Simulation summary

Formula, Symmetry, Case, Method, Result
InGaAl2Bi3As, Pmm2, -, DFT (r2SCAN), modulus of elasticity in shear 25 GPa; Young's modulus E 64 GPa
V3P2S, P63/mmc, -, DFT-PBEsol, modulus of elasticity in shear 144 GPa; Young's modulus E 346 GPa
BaSe2, C2221, -, r2SCAN+rVV10, modulus of elasticity in shear 13 GPa; Young's modulus E 35 GPa
monoclinic AlInCd2Sb2Te2, "C2, No. 5", -, r2SCAN+rVV10, modulus of elasticity in shear 19 GPa; Young's modulus E 49 GPa
monoclinic Ag2Ni3Mn3FePdP6O24, "C2, No. 5", -, r2SCAN+U, modulus of elasticity in shear 48 GPa
trigonal La8Ge10Si8O13, "P-3m1, No. 164", -, DFT (r2SCAN), modulus of elasticity in shear 55 GPa; Young's modulus E 139 GPa
AlGeP, P3m1, -, DFT (r2SCAN), modulus of elasticity in shear 53 GPa; Young's modulus E 130 GPa
Tc2OsC, P-6m2, -, DFT-PBEsol, modulus of elasticity in shear 241 GPa; Young's modulus E 599 GPa
triclinic Ac8Y7TmO24, "P-1, No. 2", -, DFT (r2SCAN), modulus of elasticity in shear 67 GPa; Young's modulus E 174 GPa
tetragonal Ti4N4F, "I4/mmm, No. 139", -, DFT (r2SCAN), modulus of elasticity in shear 147 GPa; Young's modulus E 369 GPa
monoclinic SnHgAg2Te3S, "Cm, No. 8", -, r2SCAN+rVV10, modulus of elasticity in shear 13 GPa; Young's modulus E 34 GPa
Ni4V2O9, P-3c1, -, r2SCAN+U, modulus of elasticity in shear 73 GPa; Young's modulus E 194 GPa
rhombohedral ScKO2, "R-3m, No. 166", -, DFT (r2SCAN), modulus of elasticity in shear 69.3 GPa; Young's modulus E 172 GPa
PbMo4Re2Se8, P-1, -, r2SCAN+rVV10, modulus of elasticity in shear 41 GPa; Young's modulus E 104 GPa
rhombohedral GaCu2Sr, "R-3m, No. 166", -, DFT-PBEsol, modulus of elasticity in shear 29 GPa; Young's modulus E 75 GPa
orthorhombic MnLi2Si2O6, "Fdd2, No. 43", -, r2SCAN+U, modulus of elasticity in shear 37 GPa; Young's modulus E 95 GPa
Cu4AlSi, C2/m, -, DFT (r2SCAN), modulus of elasticity in shear 50 GPa; Young's modulus E 134 GPa
tetragonal Sn2InAuZn2Te8, "P-4, No. 81", -, r2SCAN+rVV10, modulus of elasticity in shear 17 GPa; Young's modulus E 42 GPa
Hf7ZrO16, P1, -, DFT (r2SCAN), modulus of elasticity in shear 117 GPa; Young's modulus E 298 GPa
rhombohedral ZrY4N3Cl4, "R-3m, No. 166", -, r2SCAN+D4, modulus of elasticity in shear 29 GPa; Young's modulus E 73 GPa
Hf3V4O16, C2, no spin, r2SCAN+U, modulus of elasticity in shear 54 GPa; Young's modulus E 146 GPa
monoclinic Sn2ZrSe4, "C2/m, No. 12", -, r2SCAN+rVV10, modulus of elasticity in shear 10 GPa; Young's modulus E 25 GPa
tetragonal Au6Sc5LuSb8, "I-4, No. 82", -, DFT (r2SCAN), modulus of elasticity in shear 36 GPa; Young's modulus E 96 GPa
Zn2InOF5, Cmmm, -, r2SCAN+rVV10, modulus of elasticity in shear 38 GPa; Young's modulus E 103 GPa